| compound | space group | method | abs(E$_{RPA}$ − E$_{RPA}$(rock salt)) [meV per atom] |
|---|---|---|---|
| zinc-blende GaAs | F-43m | derived from the RPA on a second structure type (on r2SCAN's orbitals) | 403 |
| wurtzite LaN | P63mc | derived from the RPA on a second structure type (on r2SCAN's orbitals) | 57 |
| wurtzite ZnTe | P63mc | derived from the RPA on a second structure type (on r2SCAN's orbitals) | 328 |